First-principles data

[PET-OMat-S (machine-learned potential)] Ca-Pt-In compound CaPtIn5 (P4/mmm, tetragonal): volume = 24.5 Å³/atom
[DFT (PBEsol)] In2Ga3P4Sb (R3m): formation energy = -0.22 eV/atom
[r²SCAN+rVV10] Ti-Fe-Co-Au compound TiFe3CoAu (R3m, rhombohedral) (remark: doubtful): density of states within about 0.4 eV of the Fermi level = 0.683 states/eV per atom, spin polarisation near the Fermi level = -52.75 %, largest spin moment on one atom = 2.703 μB, energy of mixing from TiCo4Au and TiFe4Au in the F-43m structure = -26.58 meV/atom
[RPA@r²SCAN] Ta-Nb-Ni-Ga compound TaNbNi2Ga2 (P-4m2, tetragonal): energy of mixing from TaNiGa and NbNiGa in the F-43m structure = 8.238 meV/atom
[r²SCAN-L] Zr2CrN (R-3m): density of states within about 0.2 eV of the Fermi level = 0.873 states/eV per atom, mean Fermi velocity = 2.732 10⁵ m/s, spin polarisation near the Fermi level = -6.40 %, largest spin moment on one atom = 3.581 μB
[DFT (PBEsol)] Ca2InO6Sb (C2/m, monoclinic), +0.8% biaxial strain parallel to (100): energy relative to the unstrained cell = 1.453 meV/atom, mean in-plane stress, positive in tension = 2.282 GPa
[DFT (PBEsol)] Y-Ti-Al compound YTi3Al8 (R3m, rhombohedral): elastic constant C33 = 201.4 GPa, elastic constant C44 = 89.74 GPa, Poisson's ratio (Hill average) = 0.185, longitudinal speed of sound in a polycrystal = 7.673 km/s, transverse speed of sound in a polycrystal = 4.770 km/s, elastic Debye temperature = 611.5 K
[DFT (PBEsol)] Be4ZrTi (Immm): elastic Debye temperature = 720.1 K